Calculated properties

formula; symmetry; functional; result
Ta4BC; P4/mbm; PBEsol; ΔHf -0.39 eV per atom
monoclinic PtSnS4; P2/m; r²SCAN+rVV10; atomic volume 20.9 A^3/atom